First-principles data

tetragonal MnFe5Ni6 (P4/mmm), -3% (001) biaxial strain
functional: DFT (LDA)
density of states within about 0.4 eV of the Fermi level: 1.186 states/eV per atom
spin polarisation near the Fermi level: 0.51 %
largest spin moment on one atom: 2.222 μB

Ca4FeTaO8 (Cmmm), on the lattice of Sr4FeTaO8
functional: DFT (PBEsol)
remark: doubtful
density of states within about 0.4 eV of the Fermi level: 0.384 states/eV per atom
spin polarisation near the Fermi level: -34.21 %

trigonal Zr2SeTe3 (P-3m1), 20% unlike-species pairs, P-3m1 ordering
functional: PBE+D3(BJ)
density of states within about 0.4 eV of the Fermi level: 0.461 states/eV per atom
energy relative to the P3m1 order with 20% unlike pairs: -0.224 meV/atom

1T'-TaTe2 (C2/m)
functional: optB88-vdW
density of states within about 0.4 eV of the Fermi level: 0.451 states/eV per atom

tetragonal Co2Ni3Si10 (I4/mmm), -4.5% (001) biaxial strain
functional: DFT (r2SCAN)
density of states within about 0.4 eV of the Fermi level: 0.180 states/eV per atom
energy relative to the unstrained cell: 42.90 meV/atom
mean in-plane stress, positive in tension: -12.22 GPa

Al2B4N5As (P3m1)
functional: optB88-vdW
density of states within about 0.4 eV of the Fermi level: 0.153 states/eV per atom

orthorhombic Y2Ni8GaAl (Cmmm), -0.5% (010) biaxial strain
functional: optB88-vdW
density of states within about 0.4 eV of the Fermi level: 0.638 states/eV per atom

monoclinic Ni8GeSi3 (Pm)
functional: DFT (PBEsol)
density of states within about 0.4 eV of the Fermi level: 0.427 states/eV per atom

monoclinic W3MoTe8 (Pm), +2% (001) biaxial strain
functional: DFT (PBEsol)
density of states within about 0.4 eV of the Fermi level: 0.331 states/eV per atom

rhombohedral Ba3IrMn2O9 (R3m)
functional: RPBE
remark: doubtful
density of states within about 0.4 eV of the Fermi level: 0.309 states/eV per atom
spin polarisation near the Fermi level: -39.36 %

CuS2 (Pa-3), -3% uniaxial strain along [111], other dimensions held
functional: DFT (PBEsol)
density of states within about 0.4 eV of the Fermi level: 0.497 states/eV per atom
energy relative to the unstrained cell: 7.643 meV/atom
uniaxial stress, positive in tension: -5.111 GPa

trigonal Bi8Se3S (P3m1)
functional: PW91
density of states within about 0.4 eV of the Fermi level: 0.449 states/eV per atom

TiWN2 (P3m1)
functional: MS2
density of states within about 0.4 eV of the Fermi level: 0.336 states/eV per atom

rhombohedral BaPb3 (R-3m), sheared by +2.25% between the [0001] and [11-20] axes
functional: optB88-vdW
density of states within about 0.4 eV of the Fermi level: 0.523 states/eV per atom

hexagonal Ta4Nb2C3N3 (P-62m)
functional: DFT (PBE)
density of states within about 0.4 eV of the Fermi level: 0.491 states/eV per atom

monoclinic B5AlN3Sb3 (Pm)
functional: DFT (PBE)
density of states within about 0.4 eV of the Fermi level: 0.259 states/eV per atom